DFT results

Crystal & Symmetry & Functional & Remark & Result \\
\hline
SnPbGe2Si8 & P1 & HSE06 & - & highest zone-centre vibration of the computed cell 511.4 cm⁻¹; energy of mixing from SnGeSi4 and PbGeSi4 in the Cm structure 0.389 meV/atom \\
As4 Ca5 Sr3 & C2, No. 5 & r2SCAN & - & highest zone-centre vibration of the computed cell 226.0 cm⁻¹; energy of mixing from Sr2As and Ca2As in the I4/mmm structure 44.79 meV/atom \\
In2 S1 Sb2 Se2 Te3 & Pm, No. 6 & PET-OMat-S+D3(BJ) (machine-learned potential) & - & highest zone-centre vibration of the computed cell 245.8 cm⁻¹ \\
Ca1 N2 Nb2 O4 Sr1 & I4mm, No. 107 & PBEsol & - & highest zone-centre vibration of the computed cell 924.8 cm⁻¹ \\
I6 K3 Y1 & R-3, No. 148 & HSE06 & - & highest zone-centre vibration of the computed cell 156.7 cm⁻¹ \\
Se2 Tl1 Y1 & R-3m, No. 166 & PBEsol & - & highest zone-centre vibration of the computed cell 197.4 cm⁻¹ \\
Ni3PtAl8 & Pm-3m & HISS & doubtful & highest zone-centre vibration of the computed cell 371.7 cm⁻¹ \\
SnGe2SeTeS & Cm & MACE-MPA-0 (machine-learned potential) & - & highest zone-centre vibration of the computed cell 232.3 cm⁻¹ \\